Calculated properties

r2SCAN run on MoP (P-6m2, #187), diffusion of interstitial Na finished: q_Bader(Na) at the transition state = 0.68 e, magnetic moment of Na at the transition state = 0 μ_B, V_rel (saddle point) = 17.8 Å³, shortest Na–P separation in the transition-state geometry = 2.25 Å, shortest Na–Mo separation in the transition-state geometry = 2.45 Å
r2SCAN run on NbAl3 (I4/mmm), Na on Al's site, the lowest of the inequivalent sites finished: Bader charge on Na = 0.70 e, local magnetic moment on Na = 0 μ_B, trace of the relaxation volume tensor = 7.1 Å³, minimum Na-Nb distance = 2.81 Å, minimum Na-Al distance = 2.88 Å
r2SCAN run on NbN (P-6m2), Na on Nb's site (remark: a structure wasn't relaxed in its final electronic state) finished: Bader charge on Na = 0.80 e, local magnetic moment on Na = 0.02 μ_B, trace of the relaxation volume tensor = 0.1 Å³, minimum Na-N distance = 2.33 Å, minimum Na-Nb distance = 2.82 Å
r2SCAN run on sodium interstitial in amorphous Pd80Si20, relaxed from the largest voids, mean over sites (remark: a learned potential made the glass) finished: QB(Na) at the TS of the lowest-Ea hop = 0.78 e, Na Bader volume in the transition state for the lowest-barrier migration hop = 7.3 Å³, magnetic moment of Na at the easiest hop's saddle = 0 μ_B, closest-atom distance from Na at the transition state of the lowest-barrier diffusion hop = 2.57 Å